crystal  symmetry  system  functional  remark  result
Ni₅AlSe₂ (nickel aluminum selenide)  I4/mmm, #139  +1.5% biaxial strain parallel to (001)  TASK  -  R(589 nm) 56.36 %; refractive index n (λ = 589 nm) 2.596; k (589 nm) 3.296; refractive index n (λ = 193 nm) 1.869; k (193 nm) 1.391
intermetallic Mn₂CoAl₃  P4/mmm, #123  (001)-plane biaxial strain: +3%, cell clamped out of plane  PET-OMat-S (machine-learned potential)  -  strain energy 24.47 meV/atom; average in-plane normal stress (+ tensile, − compressive) 9.282 GPa
AuIn  Pnma  +2.4% uniaxial strain along [100]  DFT (r2SCAN)  doubtful  strain energy 1.885 meV/atom
CoAl2  I4/mmm  on the lattice of RuAl2  mTASK  -  computed band-gap energy 0.00 eV
intermetallic Ti₃MoIn₂  Cmmm, #65  -  DFT-LDA  -  near-Fermi-level density of states (DOS, window half-width ≈ 0.2 eV) 0.494 states/eV per atom
Zn2InSb2  I4/mmm  -  DFT (r2SCAN)  -  near-Fermi-level density of states (DOS, window half-width ≈ 0.2 eV) 0.304 states/eV per atom
intermetallic Ti₂MnAu₉  P4/mmm, #123  -  optPBE-vdW  -  near-Fermi-level density of states (DOS, window half-width ≈ 0.4 eV) 1.052 states/eV per atom; degree of spin polarisation around EF 17.35 %; maximum local spin moment 4.129 Bohr magnetons
CaCu2As2  P4/nmm  -  DFT-LDA  -  formation energy per atom -0.55 eV per atom